First-principles data

With optB86b-vdW, we obtain for β-LiSn (001) (17.1 Å film) a work function Φ of 4.08 eV.
Calculations on CaAuZn$_{3}$ (100) (space group I4mm, #107) (4.1 Å film) with PBEsol yield a surface formation energy of 0.98 J m-2.